Calculated properties

a single B adatom on Al(110) by r²SCAN+rVV10 => closest Al separation at the energetically most favourable adsorption site 2.17 Å, vertical distance above the outermost atom of the clean surface, at the minimum-energy site 0.59 Å, Bader charge at the most stable site -3.24 e, Hirshfeld spin moment (absolute value) of the adsorbed atom at its global-minimum adsorption site 0.00 μ_B